Formula & Space group & Theory & Remark & Result \\
\hline
As$_4$CsMg$_3$RbSi & P2 & GGA-PBEsol & - & computed bandgap 1.04 eV \\
KRb2F3 & I4/mmm & GGA-PBEsol & without LO-TO splitting & highest optical phonon frequency at Γ 252 cm^-1 \\